DFT results

Calculations on CNH2* → NH2* + C* on Mo(111) with rev-vdW-DF2 (remark: this method missed its lab check) yield a barrier height from the adsorbed reactant to the transition state of 0.91 eV. Calculations on C–B bond scission in BC* to give C* and B* on Rh(211) with r2SCAN+rVV10//rev-vdW-DF2 (remark: the same calculation in rev-vdW-DF2 missed its lab check; the slab's lower magnetic state isn't used) yield a barrier height from the adsorbed reactant to the transition state of 0.57 eV. Calculations on the reaction SiH* → H* + Si* on Sc/Si-terminated ScSi(010) (axes c < a < b) with r2SCAN+rVV10//rev-vdW-DF2 (remark: the same calculation in rev-vdW-DF2 missed its lab check; the program warned about an electronic state) yield a barrier height from the adsorbed reactant to the transition state of 0.42 eV. With optB88-vdW//rev-vdW-DF2, we obtain for Mo(NH)* dissociation to MoN* and H* on the Mo/N termination of β-Mo2N(001) (remark: the same calculation in rev-vdW-DF2 missed its lab check; the program warned about an electronic state) a barrier height from the adsorbed reactant to the transition state of 0.93 eV. Calculations on loss of H from the side group of cyclo[C(C(CH2)(CH3))CHCHC(CH3)CHCH]* to the surface, giving cyclo[C(C(CH)(CH3))CHCHC(CH3)CHCH]* + H*, on Ru(0001) with optB88-vdW//rev-vdW-DF2 (remark: the same calculation in rev-vdW-DF2 missed its lab check) yield a barrier height from the adsorbed reactant to the transition state of 0.50 eV and an energy of the activated complex relative to the reactant in the gas phase of -3.13 eV. Calculations on CH3CH2NHCH3* dissociation to CH3CHNHCH3* + H* at the (111) surface of iridium with r2SCAN+rVV10//rev-vdW-DF2 (remark: the same calculation in rev-vdW-DF2 missed its lab check) yield a barrier height from the adsorbed reactant to the transition state of 0.67 eV and an energy of the activated complex relative to the reactant in the gas phase of -1.17 eV. With r2SCAN+rVV10//rev-vdW-DF2, we obtain for the reaction CH3CH2CH3* → CH3CH2CH2* + H* on Si-terminated hexagonal MoSi2(10-11) (remark: the same calculation in rev-vdW-DF2 missed its lab check) a barrier height from the adsorbed reactant to the transition state of 1.46 eV and an energy of the activated complex relative to the reactant in the gas phase of 1.13 eV. With RPBE//rev-vdW-DF2, we obtain for the reaction C6H6* → CHCHCHCHCHCH* on Co(0001) (remark: the reactant is unbound in this method, so this means little) a barrier height from the adsorbed reactant to the transition state of 1.01 eV. Calculations on the loss of SiH3 from cyclo[C(CH2CH3)(SiH3)CHCHCHCH](a) to give EtCp(a) + SiH3(a) on NiSi (Ni/Si-terminated (111) surface) with rev-vdW-DF2 (remark: this method missed its lab check; a much lower path may exist; only an estimate, as no saddle converged) yield a barrier height from the adsorbed reactant to the transition state of 1.52 eV and an energy of the activated complex relative to the reactant in the gas phase of -0.23 eV. Calculations on SiHOCH(CH3)2* → SiOCH(CH3)2* + H* on C49 TiSi2(021) (Si-terminated, a < c < b setting) with optB88-vdW//rev-vdW-DF2 (remark: the same calculation in rev-vdW-DF2 missed its lab check; the surface itself rearranges) yield a barrier height from the adsorbed reactant to the transition state of 0.33 eV. With r2SCAN+rVV10//rev-vdW-DF2, we obtain for the elementary step SiFI* + * → SiI* + F* on CoSi2(111) with Si termination (remark: the same calculation in rev-vdW-DF2 missed its lab check) a barrier height from the adsorbed reactant to the transition state of 0.94 eV. Calculations on WO2Cl2* dissociation to WOCl2* + O* at the (110) surface of tungsten with r2SCAN+rVV10//rev-vdW-DF2 (remark: the same calculation in rev-vdW-DF2 missed its lab check; a pose with a barely broken bond is lower; the saddle has no imaginary mode on a rigid slab; it probably has a faster way to split; further bonds break past the saddle) yield a barrier height from the adsorbed reactant to the transition state of 0.24 eV. Calculations on the surface reaction N2* → 2 N* over the Al-terminated (110) plane of Al3Ti with r2SCAN+rVV10//rev-vdW-DF2 (remark: the same calculation in rev-vdW-DF2 missed its lab check) yield a barrier height from the adsorbed reactant to the transition state of 0.32 eV and an energy of the activated complex relative to the reactant in the gas phase of -0.36 eV. Calculations on the reaction AlH(dmap)* → AlH* + dmap* on Al/Ni-terminated NiAl(110) (dmap: 1-dimethylamino-2-propoxide) with RPBE//rev-vdW-DF2 yield a barrier height from the adsorbed reactant to the transition state of 1.66 eV. With RPBE//rev-vdW-DF2, we obtain for the reaction AlH2(Cp)* → AlH(Cp)* + H* on Al-terminated γ-TiAl(110) (remark: a bond is so stretched that an adsorbate may be little more than its pieces; the saddle has no imaginary mode on a rigid slab; the path may not begin at the reactant's pose) a barrier height from the adsorbed reactant to the transition state of 0.23 eV. With RPBE//rev-vdW-DF2, we obtain for CH2NH* dissociation into CH2* and NH* on Cu(111) a barrier height from the adsorbed reactant to the transition state of 1.90 eV and an energy of the activated complex relative to the reactant in the gas phase of 1.72 eV. With rev-vdW-DF2, we obtain for the reaction Mo(Cp)* → Mo(cyclo[CCHCHCHCH])* + H* on Si-terminated Mo3Si(110) (remark: this method missed its lab check) a barrier height from the adsorbed reactant to the transition state of 1.63 eV. Calculations on the reaction CH3F* → CH3* + F* on Al-terminated RuAl(100) with rev-vdW-DF2 (remark: this method missed its lab check; a structure isn't fully relaxed) yield a barrier height from the adsorbed reactant to the transition state of 0.32 eV and an energy of the activated complex relative to the reactant in the gas phase of 0.02 eV. Calculations on the reaction cyclo[CCH2CCHCHCHCHCH]* → cyclo[CCCH2CCHCHCHCH]* + H* on Si-terminated PtSi(011) (axes b < a < c) with RPBE//rev-vdW-DF2 yield a barrier height from the adsorbed reactant to the transition state of 1.50 eV.